compound & symmetry & case & functional & result \\
\hline
rocksalt InSe & - & (001)-plane biaxial strain: +0.75% & vdW-DF3-opt2 & density of states within about 0.2 eV of the Fermi level 0.508 states/eV per atom; mean Fermi velocity 8.193 10⁵ m/s \\
SrAg2PbCl6 & R-3 & - & DFT (PBEsol) & static permittivity 11.9 \\